Formula & Space group & System & Method & Remark & Result \\
\hline
monoclinic AsTe₂ & C2/m & +3% shear strain between [001] and [010] & PBEsol+D3(BJ) & - & energy relative to the unstrained cell 1.201 meV/atom; shear stress 0.521 GPa \\
tetragonal CuIr₂Ta & I4/mmm & +1.6% biaxial strain in the (001) plane & r²SCAN & - & volume 14.6 Å³ per atom \\
monoclinic NbPtSe₄ & P2/m & - & rVV10 & - & density of states within about 0.2 eV of the Fermi level 0.620 states/eV per atom; shear modulus (Hill average) 15.02 GPa; Young's modulus (Hill average) 40.06 GPa; Poisson's ratio (Hill average) 0.334 \\
cubic perovskite CsCaCl3 & Pm-3m & - & HSE06 & - & calculated band gap 6.70 eV \\
tetragonal GaCa₂Sr & P4/mmm & - & HSE06 & - & formation energy -0.19 eV per atom \\
Sr2N2Cl & C2/c & -3% biaxial strain in the (001) plane & PBEsol & - & density of states within about 0.2 eV of the Fermi level 0.447 states/eV per atom; energy relative to the unstrained cell 10.94 meV/atom; mean in-plane stress, positive in tension -3.212 GPa \\
Ga2AlP2As & I-4m2 & at 3 GPa & PBEsol & without LO-TO splitting & highest zone-center phonon frequency 446 cm⁻¹ \\
monoclinic VCa₂AsO₇ & Cm & +0.5% uniaxial strain along [100] & PBEsol & without LO-TO splitting & highest zone-center phonon frequency 912 cm⁻¹ \\